SevenNet-0 (machine-learned potential) run on Co₃Pt [P6̄m2, No. 187] finished: cell volume per atom = 12 Å3/atom
EAM (force field) run on Ti₅CuNi₂ [P4/mmm, No. 123] finished: bulk modulus K = 116 GPa
HSE run on ordered YSc₀.₅Ga₀.₅N₂ [C2, No. 5] finished: ρ_calc = 5.704 g/cm3, mean distance to the closest neighbouring atom = 2.211 Å, unit-cell parameter a = 6.627 Å, unit cell dimension b = 13.12 Å, lattice parameter c = 5.715 Å, β (conventional cell) = 125.2 °
GGA-PBEsol run on MnNb₂O₆ [P4₂/mnm, No. 136] finished: lowest zone-centre optic mode frequency (negative when imaginary) = -57.08 cm⁻¹
GGA-PBEsol run on Ag2CuS2 [P21/c] finished: cell volume per atom = 17 Å3/atom
G0W0+BSE run on ZnGe₂O₅ [C2/c, No. 15] finished: index of refraction at 589 nm (excitons included) = 1.870
r²SCAN run on BaHfAsPO8 [Cm], +0.8% biaxial strain in the (100) plane (remark: doubtful) finished: conduction-band effective mass = 1.59 m0
PBE0 run on KHSe [P2₁/m, No. 11] (remark: doubtful: it relaxed to a cell whose proportions differ from the given one's by over 8%) finished: lowest zone-centre optic mode frequency (negative when imaginary) = 39.50 cm⁻¹